Calculated properties

DFT-PBEsol predicts that a Zn substitutional on Ga (Zn_Ga) (site 1 of 2) in Ga2B3N5 (space group Cm) (1 in 6) (remark: doubtful) has a cell spin magnetic moment of 0.330 Bohr magnetons and a maximum local spin moment of 0.060 Bohr magnetons. DFT-r2SCAN gives Ir3Si2 (space group P-3m1) a volume per atom of 14.1 Å3/atom. DFT-r2SCAN gives BaSr2Ca4 (11-20) (space group P3m1) (6.0 Å film) a surface energy γ of 0.44 J m-2. PBEsol+D3 gives Zn4STe3 (space group I-42m) (remark: doubtful: it includes the strain energy of another functional's geometry) a heat of formation of -0.31 eV atom⁻¹. MACE-MPA-0+D3(BJ) (machine-learned potential) gives InAlO3 (space group Pnma) a volume per atom of 9.9 Å3/atom. HSE12s gives a neutral Au-site vacancy (V_Au) (site 2 of 2) in PdAu2In (space group I-4m2) (32-atom cell) a density of states within about 0.4 eV of the Fermi energy of 0.270 states/eV per atom. DFT-PBEsol predicts that a neutral Pd-on-Al antisite in Pd5Al2 (space group P-1) (28-atom cell) has a density of states within about 0.4 eV of the Fermi energy of 0.477 states/eV per atom. DFT-PBEsol predicts that a C substitutional on N (C_N) (site 2 of 4) in In2GaAl3N6 (space group R3) (1 in 24) has a computed largest E_g near the Fermi energy of 1.149 eV and a computed HOMO-LUMO gap of 0.000 eV.